Q: What does HSE06 give for PrZnSbO (P4/nmm)?
A: The average volume per atom is 21.2 Å³/atom.

Task: estimate the PBEsol result for NiCoTi2 (P4/mmm).
Answer: total magnetic moment per atom 0.00 μ_B/atom